DFT results

Calculations on the gas-phase dissociative ionization e⁻ + Ru(chd) → Ru + chd⁺ + 2 e⁻ (chd: 1,3-cyclohexadiene) with PBE0-D3(BJ)//ωB97X-D3(BJ) (remark: not checked against measurements; an atom's spin-orbit lowering may be too small) yield a minimum energy thermochemically required for the reaction at 0 K of 10.04 eV.

Calculations on the gas-phase ion-pair formation e⁻ + RuMeCl3 → RuMeCl2⁺ + Cl⁻ + e⁻ with PBE0-D3(BJ)//ωB97X-D3(BJ) (remark: not checked against measurements; a ground state's spin is unsure) yield a minimum energy thermochemically required for the reaction at 0 K of 8.08 eV.

Calculations on the gas-phase dissociative electron attachment e⁻ + SiF2(OMe) → SiF2 + OCH3⁻ with PBE0-D3(BJ)//ωB97X-D3(BJ) (remark: not checked against measurements) yield a minimum energy thermochemically required for the reaction at 0 K of 1.45 eV.

With PBE0-D3(BJ)//ωB97X-D3(BJ), we obtain for the gas-phase dissociative ionization e⁻ + GaH3(thf) → GaH3 + THF⁺ + 2 e⁻ (thf: tetrahydrofuran) (remark: not checked against measurements) a minimum energy thermochemically required for the reaction at 0 K of 9.74 eV.

With B2GP-PLYP-D3(BJ)//ωB97X-D3(BJ), we obtain for electron-impact ion-pair formation from gas-phase P(NH2)3 yielding P(NH2)2⁺ and NH2⁻ (remark: not checked against measurements) a minimum energy thermochemically required for the reaction at 0 K of 8.78 eV.

Calculations on the formation of the TaCl(NH2)⁺/Cl⁻ ion pair in electron collisions with free TaCl2(NH2) molecules with B2GP-PLYP-D3(BJ)//ωB97X-D3(BJ) (remark: not checked against measurements; a ground state's spin is unsure) yield a minimum energy thermochemically required for the reaction at 0 K of 8.52 eV.

Calculations on electron-impact dissociative attachment of WCl4 gas forming WCl3 and Cl⁻ with B2GP-PLYP-D3(BJ)//ωB97X-D3(BJ) (remark: not checked against measurements) yield a minimum energy thermochemically required for the reaction at 0 K of 0.40 eV.

Calculations on the gas-phase dissociative ionization e⁻ + Hf(MeCp)(NMe2)3 → Hf(NMe2)3 + MeCp⁺ + 2 e⁻ with r2SCAN-D4//ωB97X-D3(BJ) (remark: not checked against measurements; a ground state's spin is unsure) yield a minimum energy thermochemically required for the reaction at 0 K of 11.88 eV.

With ωB97M-V//ωB97X-D3(BJ), we obtain for the gas-phase dissociative ionization e⁻ + ReO2Me → Re(O)Me⁺ + O + 2 e⁻ (remark: not checked against measurements; a ground state's spin is unsure) a minimum energy thermochemically required for the reaction at 0 K of 15.12 eV.

With r2SCAN-D4//ωB97X-D3(BJ), we obtain for the gas-phase ion-pair formation e⁻ + MeCHO → CH2CHO⁺ (rearranged) + H⁻ + e⁻ (parent molecule: acetaldehyde) (remark: not checked against measurements) a minimum energy thermochemically required for the reaction at 0 K of 12.41 eV.

Calculations on the gas-phase ion-pair formation e⁻ + TiCl4(NCMe) → TiCl3(NCMe)⁺ + Cl⁻ + e⁻ (NCMe: acetonitrile) with B2GP-PLYP-D3(BJ)//ωB97X-D3(BJ) (remark: not checked against measurements) yield a minimum energy thermochemically required for the reaction at 0 K of 6.65 eV.

With B2GP-PLYP-D3(BJ)//ωB97X-D3(BJ), we obtain for the gas-phase dissociative electron attachment e⁻ + Ru(Me-amd)2(CO) → Ru(Me-amd)(CO) + Me-amd⁻ (Me-amd: N,N'-dimethylacetamidinato) (remark: not checked against measurements) a minimum energy thermochemically required for the reaction at 0 K of 2.07 eV.

With ωB97M-V//ωB97X-D3(BJ), we obtain for dissociative electron ionization of gaseous Sn(allyl) to the allyl cation, a neutral tin atom and 2 electrons (remark: not checked against measurements; an atom's spin-orbit lowering may be too small) a minimum energy thermochemically required for the reaction at 0 K of 10.01 eV.

Calculations on the gas-phase dissociative electron attachment e⁻ + Mo(NtBu)(OH) → Mo(NtBu)⁻ + OH with r2SCAN-D4//ωB97X-D3(BJ) (remark: not checked against measurements) yield a minimum energy thermochemically required for the reaction at 0 K of 4.38 eV.

Calculations on electron-impact ion-pair formation from gas-phase Mn(O2CH) giving Mn⁺ + O2CH⁻ with PBE0-D3(BJ)//ωB97X-D3(BJ) (remark: not checked against measurements) yield a minimum energy thermochemically required for the reaction at 0 K of 7.65 eV.

With CCSD(T)//ωB97X-D3(BJ), we obtain for the gas-phase ion-pair formation e⁻ + SnMeEt → SnEt⁺ + CH3⁻ + e⁻ (remark: not checked against measurements) a minimum energy thermochemically required for the reaction at 0 K of 9.03 eV.

Calculations on gas-phase dissociative attachment (e + Ni(PF3)3 → PF3⁻ + Ni(PF3)2) with r2SCAN-D4//ωB97X-D3(BJ) (remark: not checked against measurements) yield a minimum energy thermochemically required for the reaction at 0 K of 1.93 eV.

Calculations on the gas-phase ion-pair formation e⁻ + SiMe3(OMe) → SiMe3⁺ + OCH3⁻ + e⁻ with ωB97M-V//ωB97X-D3(BJ) (remark: not checked against measurements) yield a minimum energy thermochemically required for the reaction at 0 K of 9.66 eV.

Calculations on the gas-phase ion-pair formation e⁻ + pyridine → C5H4N⁺ (SMILES [c]1ccncc1) + H⁻ + e⁻ with B2GP-PLYP-D3(BJ)//ωB97X-D3(BJ) (remark: not checked against measurements) yield a minimum energy thermochemically required for the reaction at 0 K of 12.67 eV.

With PBE0-D3(BJ)//ωB97X-D3(BJ), we obtain for the gas-phase dissociative ionization e⁻ + As(tBu)Cl2 → AsCl2 + tBu⁺ + 2 e⁻ (remark: not checked against measurements) a minimum energy thermochemically required for the reaction at 0 K of 9.09 eV.

Calculations on the ionizing collision of an electron with a free Si2H5Cl molecule producing SiH2ClSiH2 + H⁺ + 2e (parent molecule: chlorodisilane) with ωB97M-V//ωB97X-D3(BJ) (remark: not checked against measurements) yield a minimum energy thermochemically required for the reaction at 0 K of 17.23 eV.

Calculations on the formation of the BBr⁺/F⁻ ion pair in electron collisions with free BFBr molecules with PBE0-D3(BJ)//ωB97X-D3(BJ) (remark: not checked against measurements) yield a minimum energy thermochemically required for the reaction at 0 K of 11.90 eV.

Calculations on the reaction SiH2(OSiH3)(g) + e⁻ → SiH(OSiH3)⁻(g) + H(g) with ωB97M-V//ωB97X-D3(BJ) (remark: not checked against measurements) yield a minimum energy thermochemically required for the reaction at 0 K of 1.69 eV.

Calculations on the ionizing collision of an electron with a free CoCl2Br molecule producing CoClBr + Cl⁺ + 2e with r2SCAN-D4//ωB97X-D3(BJ) (remark: not checked against measurements) yield a minimum energy thermochemically required for the reaction at 0 K of 15.60 eV.